Calculated properties

mBEEF predicts that Na2InBiI6 [R3] (-1% biaxial strain in the (0001) plane) has a conduction-band effective mass of 0.78 m0.
DFT (LDA) predicts that rhombohedral RbRhS2 [R-3m] has a conduction-band effective mass of 0.34 m0.
r²SCAN+D3(BJ) gives rhombohedral CdGeO3 [R-3c] a conduction-band effective mass of 0.21 m0.
DFT (LDA) predicts that monoclinic CdMnSe2 [Cm] has a conduction-band effective mass of 0.13 m0.
DFT-PBEsol predicts that monoclinic InAl3P2SbAs [Cm] has a conduction-band effective mass of 0.14 m0.
GLLB-SC predicts that tetragonal Rb2LiAuH6 [I4/mmm] (uniaxially strained by -1% along [100]) (remark: doubtful) has a conduction-band effective mass of 1.27 m0.
DFT-HSE06 gives monoclinic Ba2Si3O8 [P21] (biaxial ε∥ = +1.5%, (001) plane) a conduction-band effective mass of 0.46 m0.
DFT-r2SCAN predicts that orthorhombic BaCu2Se2 (biaxial ε∥ = +2.4%, (001) plane) has a conduction-band effective mass of 0.18 m0.
DFT-r2SCAN gives rhombohedral Pb2Zn3STe4 [R3m] (same cell size and shape as Cd2Zn3STe4) a conduction-band effective mass of 0.63 m0.
DFT-PBEsol predicts that orthorhombic PbMg2Se2Te [Immm] (uniaxial [001] strain of +2.25%, laterally clamped) has a conduction-band effective mass of 0.31 m0.
non-SCC DFTB+LJ (tight binding) gives triclinic C30H12O4 [P-1] (at a pressure of 4 GPa) (remark: doubtful) a conduction-band effective mass of 4.38 m0.
rev-vdW-DF2 predicts that orthorhombic PbH3Br [Cmc21] (at a pressure of 2.5 GPa) has a conduction-band effective mass of 0.29 m0.